When rhombohedral AgCuCl2 (space group R3m) is calculated with GFN1-xTB (tight binding) (remark: without LO-TO splitting), the highest-frequency Γ mode without LO–TO splitting is 260 cm⁻¹.

We ran SevenNet-0 (machine-learned potential) on RuNbO4 (space group Cmmm) (remark: without LO-TO splitting) and found that its highest-frequency Γ mode without LO–TO splitting is 618 cm⁻¹.